Calculated properties

clean c-TaN(100) with a distorted structure, Sn atom (in C6H18N3Sn; bonded to 3 N, and to Ta of the surface) of reacted Sn(NMe2)4 (split into C6H18N3Sn (on Ta) and C2H6N (on Ta)), coverage 0.65 per nm² | RPBE ΔSCF on r²SCAN+rVV10 geometries (remark: not checked against measurements; the thin slab distorts; the surface is metastable, as it has a lower form; the slab is probably too thin, so it may be 0.4 eV off; other products may be lower) | core-level Sn 3d5/2 binding-energy shift (relative to Sn bonded to 4 N in gaseous Sn(NMe2)4, after adding the adsorbate-free surface's work function): -1.72 eV
(101) surface of α-cristobalite SiO₂ with a single-silanol density of 4.9 nm⁻², Sn atom (in C6H18SbSi2Sn; bonded to Sb, and to O of the surface) of the adsorbed product of the step O-SnCl* + Sb(SiMe3)3 → O-Sn(Sb(SiMe3)2)* + SiMe3Cl (earlier: SnCl2 binds at O-H and loses Cl as HCl), coverage 0.61 per nm² | HSE06 ΔSCF on r²SCAN+rVV10 geometries (remark: not checked against measurements; the product may have lower forms; less sure, as electrons probably drifted into a level that the hole pulls down) | XPS chemical shift of Sn 3d5/2 vs. Sn bonded to 2 Cl in SnCl₂(g): -2.59 eV
bare Ge(100), with buckled dimers (p(2×2)), Sn atom (in C6H18N3Sn; bonded to 3 N) of reacted Sn(NMe2)4 (split into C6H18N3Sn (on Ge) and C2H6N (on Ge)), coverage 0.78 per nm² | r²SCAN ΔSCF on r²SCAN+rVV10 geometries (remark: not checked against measurements; other products may be lower) | core-level shift ΔEB of Sn 3d5/2 referenced to Sn bonded to 4 N in isolated TDMASn molecules: -0.56 eV | initial-state part of the Sn 3d5/2 shift (relative to Sn bonded to 4 N in gaseous Sn(NMe2)4): 0.95 eV | final-state (screening) part of the Sn 3d5/2 shift (relative to Sn bonded to 4 N in gaseous Sn(NMe2)4): -1.51 eV
pristine (110) facet of rutile-type SnO₂, surface Sn atom (bonded to 5 O, and to F of the adsorbate; 1.4 Å below the adsorbate-free surface's top heavy atom) beside reacted MoF6 (split into F5Mo (on O and Sn) and F (on Sn)), coverage 0.78 per nm² | PBEsol ΔSCF on r²SCAN+rVV10 geometries (remark: its lab check passed, but had no case like this; other products may be lower) | Sn 3d5/2 BE shift from the substrate signal: 0.07 eV